First-principles data

With HSE06 hybrid DFT, we obtain for BaCaSr4In2O2 (I4/mmm) a calculated band gap of 0.00 eV.
Calculations on AlAsO4 (I-4) with DFT-LDA yield a calculated band gap of 4.43 eV.
Calculations on ZrPtPdZn (I$\bar{4}$m2) with optB88-vdW yield a calculated band gap of 0.00 eV.
With HSE06 hybrid DFT, we obtain for GaAl$_{3}$BAs$_{5}$ (R3m) a calculated band gap of 0.88 eV.
With HSE06 hybrid DFT, we obtain for Bi$_{2}$OTe$_{2}$ (Cmc2$_{1}$) a calculated band gap of 1.18 eV.
Calculations on ordered Zn$_{0.5}$Hg$_{0.5}$Se$_{0.25}$Te$_{0.75}$ (P3m1) with HSE06 hybrid DFT yield a calculated band gap of 0.33 eV.
With DD-r²SCANH, we obtain for Hf$_{3}$SnO$_{8}$ (P$\bar{4}$3m) a calculated band gap of 6.63 eV.
With HSE06 hybrid DFT, we obtain for magnesium cyanamide (R$\bar{3}$m) a calculated band gap of 5.05 eV.
With HSE06 hybrid DFT, we obtain for ordered Ge$_{0.75}$Si$_{0.25}$ (P3m1) (under biaxial strain of -2% in the (0001) plane) a calculated band gap of 0.58 eV.
With TM, we obtain for ordered Ga$_{0.5}$Al$_{0.5}$BN$_{2}$ (Cm) a calculated band gap of 3.75 eV.
Calculations on LiTaO3 (Pm-3m) with SCAN+rVV10 yield a calculated band gap of 2.78 eV. Experimentally, LiTaO3 (R3c) has a band gap of 4.7 eV.
Calculations on KAg3ZrSe4 (P-43m) with DD-r²SCANH yield a calculated band gap of 2.75 eV.
Calculations on PbSi$_{3}$Ge$_{4}$ (R3m) with HISS+SOC yield a calculated band gap of 0.00 eV.
With HSE06 hybrid DFT, we obtain for beta-digallium triselenide (Cc) a calculated band gap of 2.13 eV. In experiments on Ga2Se3 (Cc), the band gap is 1.98 eV (β, 300 K, electrical).
With HSE03, we obtain for Ir$_{3}$Cu (R$\bar{3}$m) a calculated band gap of 0.00 eV.
With LAK, we obtain for lead(IV) sulfide (Fd$\bar{3}$m) a calculated band gap of 0.59 eV.